First-principles data

[GGA-PBE] L12 CrCo3 (Pm-3m): ρ_calc = 8.74 g/cm³, decomposition energy (negative if stable) = 33 meV per atom, E_coh = 4.77 eV/atom, electronic DOS g(EF) = 0.96 per eV per atom